At the DFT-r2SCAN level, ordered Ga0.5Al0.5Sb (No. 10) shows an average Sb-site bond length (4 nearest neighbors) of 2.719 angstrom.

At the DFT-HSE06 level, AlInGa2Sb3As (Cm) shows an average Sb-site bond length (4 nearest neighbors) of 2.698 angstrom.

At the DFT-HSE06 level, Al3SbS4Se2 (Cm) shows an average Sb-site bond length (4 nearest neighbors) of 2.661 angstrom.

According to DFT-PBEsol, InGaNSb (Pm) has an average Sb-site bond length (4 nearest neighbors) of 3.049 angstrom.

According to DFT-r2SCAN, Ga3Al2N4Sb (Cm) has an average Sb-site bond length (4 nearest neighbors) of 2.518 angstrom.

According to DFT-HSE06, ordered In0.5Al0.25Ga0.25Sb0.25As0.75 (No. 8) has an average Sb-site bond length (4 nearest neighbors) of 2.711 angstrom.

According to DFT-r2SCAN, ordered Ga0.75Al0.25Sb (No. 8) has an average Sb-site bond length (4 nearest neighbors) of 2.714 angstrom.

According to DFT-r2SCAN, arsenopyrite-type RuSbTe has an average Sb-site bond length (4 nearest neighbors) of 2.670 angstrom.

At the DFT-r2SCAN level, GaAlNSb (No. 9) shows an average Sb-site bond length (4 nearest neighbors) of 2.635 angstrom.